Simulation summary

1. zinc-blende HgSe, +1.5% biaxial strain in the (001) plane: DFT-PBE strain energy 1.430 meV atom⁻¹, ⟨σ_∥⟩ (tension positive) 0.501 GPa